Relaxed structures from a DFT study of CH3CH2CHC adsorbed on Rh(100)

They can include metastable forms and reference structures, such as a clean host or a free molecule. Learned potentials proposed many of the starting structures, and made any amorphous part.

A slab (C4H6Rh80), relaxed in rev-vdW-DF2 with the first 48 atoms held:
90
Lattice="10.7803 0 0 0 10.7803 0 0 0 25" pbc="T T F"
Rh 0 0 6
Rh 2.695 0 6
Rh 5.39 0 6
Rh 8.085 0 6
Rh 0 2.695 6
Rh 2.695 2.695 6
Rh 5.39 2.695 6
Rh 8.085 2.695 6
Rh 0 5.39 6
Rh 2.695 5.39 6
Rh 5.39 5.39 6
Rh 8.085 5.39 6
Rh 0 8.085 6
Rh 2.695 8.085 6
Rh 5.39 8.085 6
Rh 8.085 8.085 6
Rh 1.347 1.347 7.906
Rh 4.043 1.347 7.906
Rh 6.738 1.347 7.906
Rh 9.433 1.347 7.906
Rh 1.347 4.043 7.906
Rh 4.043 4.043 7.906
Rh 6.738 4.043 7.906
Rh 9.433 4.043 7.906
Rh 1.347 6.738 7.906
Rh 4.043 6.738 7.906
Rh 6.738 6.738 7.906
Rh 9.433 6.738 7.906
Rh 1.347 9.433 7.906
Rh 4.043 9.433 7.906
Rh 6.738 9.433 7.906
Rh 9.433 9.433 7.906
Rh 0 0 9.811
Rh 2.695 0 9.811
Rh 5.39 0 9.811
Rh 8.085 0 9.811
Rh 0 2.695 9.811
Rh 2.695 2.695 9.811
Rh 5.39 2.695 9.811
Rh 8.085 2.695 9.811
Rh 0 5.39 9.811
Rh 2.695 5.39 9.811
Rh 5.39 5.39 9.811
Rh 8.085 5.39 9.811
Rh 0 8.085 9.811
Rh 2.695 8.085 9.811
Rh 5.39 8.085 9.811
Rh 8.085 8.085 9.811
Rh 6.743 1.338 11.73
Rh 9.441 1.34 11.717
Rh 1.355 1.351 11.737
Rh 4.055 1.359 11.75
Rh 1.346 4.044 11.743
Rh 4.034 4.049 11.73
Rh 6.736 4.04 11.699
Rh 9.436 4.043 11.732
Rh 1.342 6.738 11.734
Rh 4.034 6.748 11.716
Rh 6.738 6.741 11.731
Rh 9.429 6.734 11.735
Rh 1.349 9.434 11.727
Rh 4.046 9.441 11.737
Rh 6.738 9.431 11.743
Rh 9.433 9.427 11.733
Rh 8.099 0 13.546
Rh 2.7 5.401 13.548
Rh 2.692 0 13.557
Rh 10.779 0.002 13.553
Rh 2.693 2.699 13.56
Rh 8.088 2.71 13.586
Rh 10.774 2.688 13.551
Rh 5.404 5.391 13.591
Rh 8.069 5.373 13.638
Rh 10.775 5.394 13.557
Rh -0.001 8.085 13.556
Rh 2.697 8.084 13.554
Rh 5.383 8.076 13.551
Rh 8.088 8.079 13.557
Rh 5.392 10.776 13.565
Rh 5.376 2.68 13.664
C 6.725 4.049 14.55
C 6.086 3.408 15.648
H 5.587 0.631 16.07
H 7.675 2.019 16.061
H 5.223 3.914 16.109
C 6.759 2.4 16.551
C 5.852 1.241 16.957
H 4.91 1.601 17.398
H 7.091 2.945 17.456
H 6.351 0.584 17.684

A slab (C4H6Rh80), relaxed in rev-vdW-DF2 with the first 48 atoms held:
90
Lattice="10.7803 0 0 0 10.7803 0 0 0 25" pbc="T T F"
Rh 0 0 6
Rh 2.695 0 6
Rh 5.39 0 6
Rh 8.085 0 6
Rh 0 2.695 6
Rh 2.695 2.695 6
Rh 5.39 2.695 6
Rh 8.085 2.695 6
Rh 0 5.39 6
Rh 2.695 5.39 6
Rh 5.39 5.39 6
Rh 8.085 5.39 6
Rh 0 8.085 6
Rh 2.695 8.085 6
Rh 5.39 8.085 6
Rh 8.085 8.085 6
Rh 1.347 1.347 7.906
Rh 4.043 1.347 7.906
Rh 6.738 1.347 7.906
Rh 9.433 1.347 7.906
Rh 1.347 4.043 7.906
Rh 4.043 4.043 7.906
Rh 6.738 4.043 7.906
Rh 9.433 4.043 7.906
Rh 1.347 6.738 7.906
Rh 4.043 6.738 7.906
Rh 6.738 6.738 7.906
Rh 9.433 6.738 7.906
Rh 1.347 9.433 7.906
Rh 4.043 9.433 7.906
Rh 6.738 9.433 7.906
Rh 9.433 9.433 7.906
Rh 0 0 9.811
Rh 2.695 0 9.811
Rh 5.39 0 9.811
Rh 8.085 0 9.811
Rh 0 2.695 9.811
Rh 2.695 2.695 9.811
Rh 5.39 2.695 9.811
Rh 8.085 2.695 9.811
Rh 0 5.39 9.811
Rh 2.695 5.39 9.811
Rh 5.39 5.39 9.811
Rh 8.085 5.39 9.811
Rh 0 8.085 9.811
Rh 2.695 8.085 9.811
Rh 5.39 8.085 9.811
Rh 8.085 8.085 9.811
Rh 1.357 1.34 11.717
Rh 9.438 1.339 11.73
Rh 4.05 1.351 11.738
Rh 1.351 4.043 11.73
Rh 4.042 4.044 11.743
Rh 6.731 4.048 11.731
Rh 9.431 4.04 11.7
Rh 1.345 6.735 11.733
Rh 4.037 6.738 11.734
Rh 6.729 6.748 11.715
Rh 9.433 6.741 11.73
Rh 1.348 9.428 11.734
Rh 4.044 9.434 11.728
Rh 6.74 9.44 11.736
Rh 9.433 9.431 11.743
Rh 6.751 1.36 11.751
Rh 0.011 0.001 13.547
Rh 5.395 5.401 13.548
Rh 2.694 0.002 13.554
Rh 5.39 0 13.557
Rh 0.006 2.712 13.583
Rh 2.689 2.689 13.551
Rh 5.388 2.7 13.561
Rh 2.69 5.394 13.556
Rh 8.099 5.392 13.591
Rh 10.766 5.375 13.637
Rh 0.003 8.079 13.556
Rh 2.694 8.085 13.556
Rh 5.392 8.084 13.553
Rh 8.079 8.078 13.55
Rh 8.088 10.777 13.559
Rh 8.071 2.674 13.678
C 9.422 4.054 14.54
C 8.789 3.419 15.646
H 10.256 1.879 15.989
H 7.943 3.94 16.119
C 9.502 2.451 16.562
H 8.777 1.72 16.958
H 0.159 3.904 17.317
C 10.186 3.206 17.711
H 9.457 3.785 18.296
H 10.687 2.501 18.39

A slab (C4H6Rh80), relaxed in rev-vdW-DF2 with the first 48 atoms held:
90
Lattice="10.7803 0 0 0 10.7803 0 0 0 25" pbc="T T F"
Rh 0 0 6
Rh 2.695 0 6
Rh 5.39 0 6
Rh 8.085 0 6
Rh 0 2.695 6
Rh 2.695 2.695 6
Rh 5.39 2.695 6
Rh 8.085 2.695 6
Rh 0 5.39 6
Rh 2.695 5.39 6
Rh 5.39 5.39 6
Rh 8.085 5.39 6
Rh 0 8.085 6
Rh 2.695 8.085 6
Rh 5.39 8.085 6
Rh 8.085 8.085 6
Rh 1.347 1.347 7.906
Rh 4.043 1.347 7.906
Rh 6.738 1.347 7.906
Rh 9.433 1.347 7.906
Rh 1.347 4.043 7.906
Rh 4.043 4.043 7.906
Rh 6.738 4.043 7.906
Rh 9.433 4.043 7.906
Rh 1.347 6.738 7.906
Rh 4.043 6.738 7.906
Rh 6.738 6.738 7.906
Rh 9.433 6.738 7.906
Rh 1.347 9.433 7.906
Rh 4.043 9.433 7.906
Rh 6.738 9.433 7.906
Rh 9.433 9.433 7.906
Rh 0 0 9.811
Rh 2.695 0 9.811
Rh 5.39 0 9.811
Rh 8.085 0 9.811
Rh 0 2.695 9.811
Rh 2.695 2.695 9.811
Rh 5.39 2.695 9.811
Rh 8.085 2.695 9.811
Rh 0 5.39 9.811
Rh 2.695 5.39 9.811
Rh 5.39 5.39 9.811
Rh 8.085 5.39 9.811
Rh 0 8.085 9.811
Rh 2.695 8.085 9.811
Rh 5.39 8.085 9.811
Rh 8.085 8.085 9.811
Rh 1.342 1.347 11.702
Rh 4.046 1.347 11.727
Rh 6.736 1.347 11.739
Rh 9.426 1.353 11.734
Rh 1.348 4.046 11.732
Rh 4.04 4.04 11.733
Rh 6.736 4.041 11.735
Rh 9.428 4.05 11.722
Rh 1.35 6.737 11.741
Rh 4.044 6.732 11.734
Rh 6.739 6.739 11.726
Rh 9.436 6.744 11.735
Rh 1.352 9.426 11.73
Rh 4.052 9.425 11.715
Rh 6.744 9.435 11.734
Rh 9.445 9.445 11.749
Rh 8.076 2.703 13.55
Rh 10.775 5.389 13.549
Rh 2.705 8.09 13.546
Rh 5.384 10.774 13.549
Rh 2.697 0.015 13.584
Rh 0.033 2.697 13.603
Rh 2.691 2.678 13.637
Rh 5.381 2.697 13.554
Rh 2.699 5.384 13.556
Rh 5.391 5.388 13.555
Rh 8.089 5.392 13.553
Rh 0.005 8.083 13.56
Rh 5.388 8.087 13.553
Rh 8.085 8.083 13.555
Rh 8.081 10.778 13.557
Rh 10.757 10.762 13.683
C 1.344 1.343 14.55
C 0.8 0.625 15.656
H 9.016 2.119 15.751
H 1.381 10.535 16
H 10.414 3.209 16.055
C 9.824 2.369 16.47
C 10.693 1.157 16.761
H 10.072 0.323 17.13
H 9.336 2.738 17.384
H 0.599 1.401 17.597
